Formula	Case	Theory	Remark	Result
Pca2_1 ZrO2 (001) slab in vacuum (6 cation layers)	[001] polar axis, two-sided H2O adsorption, 3 per side per 27 Å² cell, sides defined by the as-cut polarization	PBEsol on r2SCAN+rVV10 geometries	not checked against measurements	energy of the crystal that it was cut from relative to the bulk monoclinic (P21/c) phase 52.3 meV per cation
freestanding (101)-oriented tetragonal HfO2 (P42/nmc) thin film with a thickness of 8 cation layers	indexed with a = 3.6 Å, b = 3.6 Å, c = 5.2 Å, slab cell relaxed in plane, per-area values normalized to the as-cut area, no adsorbates	LDA on r2SCAN+rVV10 geometries	not checked against measurements	energy of the crystal that it was cut from relative to the bulk monoclinic (P21/c) phase 114.6 meV per cation
Pca2_1 Hf0.5Zr0.5O2 (101) slab in vacuum (6 cation layers)	[001] polar axis, Hf and Zr on alternating atomic planes, pristine surfaces	r2SCAN+rVV10	not checked against measurements	energy of the crystal that it was cut from relative to the bulk monoclinic (P21/c) phase 38.7 meV per cation; vacuum level at the polarization's positive face minus that at its negative face -0.90 eV